Calculated properties

Formula, Theory, Minimum adsorbate–surface O–Ir distance [angstrom], Minimum adsorbate–surface C–Ir distance [angstrom], max. O-C bond length (adsorbate) [angstrom], C–C bond length in the adsorbate [angstrom], C–F bond distance in the adsorbate [angstrom]
CF₂C(O)O(ads) on Ir(100), rev-vdW-DF2, 2.11, 2.09, 1.32, 1.51, 1.36